| crystal | symmetry | system | theory | remark | result |
|---|---|---|---|---|---|
| CuAgPdSe4 | No. 74 | - | DFT-r2SCAN | doubtful: two programs disagree under PBEsol | ΔEf -0.16 eV atom⁻¹ |
| Zn5CoZr | No. 123 | under biaxial strain of -2.4% in the (001) plane | MACE-MPA-0 (machine-learned potential) | - | atomic volume 16.0 Å³/atom |
| phosphorus trifluoride | No. 40 | - | GW (G0W0 from r2SCAN) | - | theoretical band gap Eg 10.28 eV |
| GaNi2BiO6 | No. 146 | under biaxial strain of -3.6% in the (11-20) plane | DFT-PBEsol | - | atomic volume 10.1 Å³/atom |
| W2Zr3 | No. 139 | uniaxial strain ε = -1.6% along [001] | OFR2 | - | atomic volume 19.3 Å³/atom |
| ScInN2 | No. 164 | 50% unlike-species pairs, P-3m1 ordering | WC | - | theoretical band gap Eg 1.04 eV |
| Os2BC3 | No. 42 | - | DFT-r2SCAN | - | average DOS within approximately ±0.4 eV of the Fermi level 0.355 states/eV per atom; polycrystalline shear modulus in the Voigt-Reuss-Hill approximation 122.8 GPa; E_VRH 316.7 GPa; νH 0.289; longitudinal sound velocity vl (polycrystalline) 5.890 km/s; transverse acoustic velocity vT in polycrystalline form 3.206 km/s |
| AlIn3N4 | Amm2 | - | TASK | - | theoretical band gap Eg 1.33 eV |